crystal	space group	case	theory	remark	result
FeMn	R-3m	-	BEEF-vdW	not the ground state; doubtful	volume 10.5 Å³ per atom
Cs2KIrO6	Fm-3m	-	r2SCAN	-	formation energy -1.13 eV per atom
TaReTe4	Pmmn	-	LDA	-	volume 24.2 Å³ per atom
gamma-TiAl	P4/mmm	+1% uniaxial strain along [001]	EAM (force field)	-	energy relative to the unstrained cell 0.674 meV/atom; uniaxial stress, positive in tension 1.320 GPa
BaSi2	P4332	+0.75% biaxial strain in the (001) plane	SevenNet-0 (machine-learned potential)	-	energy relative to the unstrained cell -0.008 meV/atom; mean in-plane stress, positive in tension -0.011 GPa
AgCuPS4	I-4	-0.75% biaxial strain in the (001) plane	PBEsol	-	calculated band gap 0.00 eV
Hf8Si	I4/mmm	-	PBEsol	-	volume 20.3 Å³ per atom
ordered Hf0.5Ti0.5VN2	Pmm2	+0.8% uniaxial strain along [001]	PBEsol	-	density of states within about 0.2 eV of the Fermi level 0.608 states/eV per atom; energy relative to the unstrained cell 0.739 meV/atom; uniaxial stress, positive in tension 3.301 GPa